{"formula": "RuOF4* → RuF4* + O* on Ru(0001) precovered with 13.8 Al/nm²", "case": "1.02 nm² cell", "xc": "r2SCAN+rVV10//rev-vdW-DF2", "remark": "the same calculation in rev-vdW-DF2 missed its lab check on clean surfaces' barriers; an adsorbed state may be short-lived; it may split as it lands; no saddle, as the path falls straight to the products; further bonds break past the saddle; the top lies below the separated reactants or products", "energy of the proposed path's top above the adsorbed reactant [eV]": -0.16}
{"formula": "detachment of the cod ligand from adsorbed Ir(cod), leaving adsorbed Ir and adsorbed cod, on Ir(100)", "case": "cod: 1,5-cyclooctadiene", "xc": "optB88-vdW//rev-vdW-DF2", "remark": "the same calculation in rev-vdW-DF2 missed its lab check; a much lower path may exist; no saddle was found on the path", "energy of the proposed path's top above the adsorbed reactant [eV]": 1.33}
{"formula": "reaction Co(Me-amd)2* → Co(Me-amd)* + Me-amd* on Si-terminated CoSi2(111) precovered with 2.0 Me-amd per nm²", "case": "1.49 nm² cell, Me-amd: N,N'-dimethylacetamidinate", "xc": "r2SCAN+rVV10//rev-vdW-DF2", "remark": "the same calculation in rev-vdW-DF2 missed its lab check on clean surfaces' barriers; the layer rearranges into a higher form than its reference, and a lower one may exist; no saddle was found on the path; may be bound too weakly, as this method favours another spin; the top lies below the separated reactants or products", "energy of the proposed path's top above the adsorbed reactant [eV]": -0.03, "energy of the proposed path's top relative to the gas-phase reactant [eV]": -2.17}
{"formula": "the reaction Al(CH3)* → Al* + CH3* on Al/Co-terminated CoAl(110) precovered with 7.7 Al(CH3) per nm²", "case": "0.91 nm² cell", "xc": "rev-vdW-DF2", "remark": "this method missed its lab check on clean surfaces' barriers; no saddle, and the path may rise further", "energy of the proposed path's top above the adsorbed reactant [eV]": 2.43, "energy of the proposed path's top above the separately adsorbed products [eV]": 0.50}
{"formula": "the reaction Cu(hfac)2* → Cu(hfac)* + hfac* on Al/Cu-terminated θ-CuAl2(101)", "case": "hfac: hexafluoroacetylacetonate", "xc": "RPBE//rev-vdW-DF2", "remark": "a bond is so stretched that an adsorbate may be little more than its pieces; the program warned about an electronic state; it probably has a faster way to split; no saddle was found on the path; further bonds break past the saddle", "energy of the proposed path's top above the adsorbed reactant [eV]": 0.19}
{"formula": "dissociation of adsorbed AlH(CH3)2 into adsorbed Al(CH3)2 and H on PF3-precovered Al/Ir-terminated IrAl(110) (2.9 PF3/nm²)", "case": "1.02 nm² cell", "xc": "r2SCAN+rVV10//rev-vdW-DF2", "remark": "the same calculation in rev-vdW-DF2 missed its lab check on clean surfaces' barriers; a bond is so stretched that an adsorbate may be little more than its pieces; no saddle, as the path falls straight to the products", "energy of the proposed path's top above the adsorbed reactant [eV]": 0.12, "energy of the proposed path's top above the separately adsorbed products [eV]": 0.39}
{"formula": "reaction Ni(CH2CHCH2)(Cp)* → Ni(Cp)* + CH2CHCH2* on Ni/Si-terminated NiSi(111) precovered with 7.8 Ni per nm²", "case": "1.16 nm² cell", "xc": "r2SCAN+rVV10//rev-vdW-DF2", "remark": "the same calculation in rev-vdW-DF2 missed its lab check on clean surfaces' barriers; an adsorbed state may be short-lived; the barrier may be far too high, as the top wasn't joined to the reactant; a lower path, on which other bonds change too, may exist; no saddle, as the path falls straight to the products", "energy of the proposed path's top above the adsorbed reactant [eV]": 0.49}